First-principles data

Pca21-phase HfO2 doped with 3.12% Al and 3.12% Sc (cation-site basis) and containing 1.56% compensating O vacancies (O-site basis), stress-free, single Hf30AlScO63 special quasirandom structure, collective polarization reversal through the Pbcm intermediate with oxygen crossing the cation planes | r2SCAN (remark: not checked against measurements) | switching barrier: 191.4 meV per formula unit | energy of the reversed state relative to the start, with the dopants left in place: 21.1 meV per formula unit | spontaneous polarization (half the charge switched along c): 74.0 μC/cm²
polar orthorhombic (Pca21) HfO2 with Ti on 6.25% of the cation sites, biaxially strained (+2%) (111) film, single Hf30Ti2O64 SQS, coherent polarization reversal by exchange of the polar and nonpolar spacer layers | r2SCAN+rVV10 (remark: not checked against measurements) | switching barrier: 44.3 meV per formula unit | energy of the reversed state relative to the start, with the dopants left in place: 0.0 meV per formula unit | spontaneous polarization (half the charge switched along c): 45.7 μC/cm² | spontaneous polarization (normal to the film): 26.1 μC/cm²